Simulation summary

bulk solid Ru(C6H4F3S)(C5H5), molecular crystal, space group P-1, 2 formula units per primitive cell / r²SCAN+rVV10//rev-vdW-DF2 (remark: the same calculation in rev-vdW-DF2 missed its lab check on differences between like compounds; melting and decomposition are ignored) / log10 vapour pressure (Pa) at 25 °C: -1.2 / log10 vapour pressure (Pa) at 75 °C: 1.3 / log10 vapour pressure (Pa) at 125 °C: 3.1 / temperature for a sublimation pressure of 1 Torr: 369 K
solid C3H9Cl3N2Si (SMILES CN(C)N(C)[Si](Cl)(Cl)Cl), molecular crystal, space group P21/c, 4 formula units per primitive cell / r²SCAN-D4//rev-vdW-DF2 (remark: the same calculation in rev-vdW-DF2 missed its lab check on differences between like compounds; melting and decomposition are ignored) / log10 vapour pressure (Pa) at -25 °C: 0.9 / log10 vapour pressure (Pa) at 25 °C: 3.3 / log10 vapour pressure (Pa) at 75 °C: 5.0 / temperature for a sublimation pressure of 1 Torr: 272 K
solid Ni(C12H28NP2Te)2 (C12H28NP2Te has SMILES CC(C)P(N=P([Te-])(C(C)C)C(C)C)C(C)C), molecular crystal, space group P-1, 1 formula unit per primitive cell / r²SCAN-D4//rev-vdW-DF2 (remark: the same calculation in rev-vdW-DF2 missed its lab check on differences between like compounds; melting and decomposition are ignored; this method overstates metal-organics' vapor pressures, on average over tenfold) / log10 vapour pressure (Pa) at 25 °C: -9.6 / log10 vapour pressure (Pa) at 225 °C: 2.6 / log10 vapour pressure (Pa) at 275 °C: 4.2 / log10 vapour pressure (Pa) at 325 °C: 5.5 / temperature for a sublimation pressure of 1 Torr: 486 K
bulk solid Re(CO)5Br, molecular crystal, space group Pnma, 4 formula units per primitive cell / r²SCAN+rVV10//rev-vdW-DF2 (remark: the same calculation in rev-vdW-DF2 missed its lab check on differences between like compounds; melting and decomposition are ignored) / log10 vapour pressure (Pa) at 0 °C: -2.6 / log10 vapour pressure (Pa) at 25 °C: -1.0 / log10 vapour pressure (Pa) at 50 °C: 0.3 / log10 vapour pressure (Pa) at 100 °C: 2.3 / temperature for a sublimation pressure of 1 Torr: 367 K
bulk solid Sn2F4, molecules joined by long bonds, space group C2/c, 4 formula units per primitive cell / r²SCAN-D4//rev-vdW-DF2 (remark: the same calculation in rev-vdW-DF2 missed its lab check on differences between like compounds; melting and decomposition are ignored) / log10 vapour pressure (Pa) at 25 °C: -15.8 / log10 vapour pressure (Pa) at 350 °C: 0.1 / log10 vapour pressure (Pa) at 400 °C: 1.1 / log10 vapour pressure (Pa) at 450 °C: 2.1 / temperature for a sublimation pressure of 1 Torr: 727 K
solid Ru(C5H5)(CO)2Cl, molecular crystal, space group P21/c, 4 formula units per primitive cell / r²SCAN+rVV10//rev-vdW-DF2 (remark: the same calculation in rev-vdW-DF2 missed its lab check on differences between like compounds; melting and decomposition are ignored) / log10 vapour pressure (Pa) at 25 °C: -2.3 / log10 vapour pressure (Pa) at 50 °C: -1.0 / log10 vapour pressure (Pa) at 100 °C: 1.2 / log10 vapour pressure (Pa) at 150 °C: 2.9 / temperature for a sublimation pressure of 1 Torr: 398 K
solid Ti(C4H9Se)2(C5H5)2 (C4H9Se has SMILES CC(C)(C)[Se-]), molecular crystal, space group C2/c, 2 formula units per primitive cell, an ordered model of a disordered crystal / PBE0-D4//rev-vdW-DF2 (remark: the same calculation in rev-vdW-DF2 missed its lab check on differences between like compounds; melting and decomposition are ignored; this method overstates metal-organics' vapor pressures, on average over tenfold) / log10 vapour pressure (Pa) at 25 °C: -3.3 / log10 vapour pressure (Pa) at 200 °C: 3.5 / log10 vapour pressure (Pa) at 250 °C: 4.6 / log10 vapour pressure (Pa) at 300 °C: 5.5 / temperature for a sublimation pressure of 1 Torr: 421 K
solid Cu2(C7H12N3)2 (C7H12N3 has SMILES C1CN=C2[N-]CCCN2C1), molecular crystal, space group P21/c, 2 formula units per primitive cell / r²SCAN+rVV10//rev-vdW-DF2 (remark: the same calculation in rev-vdW-DF2 missed its lab check on differences between like compounds; melting and decomposition are ignored; a very soft mode may overstate the entropy and pressure) / log10 vapour pressure (Pa) at 25 °C: -15.0 / log10 vapour pressure (Pa) at 250 °C: -1.1 / log10 vapour pressure (Pa) at 300 °C: 0.5 / log10 vapour pressure (Pa) at 350 °C: 1.8 / temperature for a sublimation pressure of 1 Torr: 638 K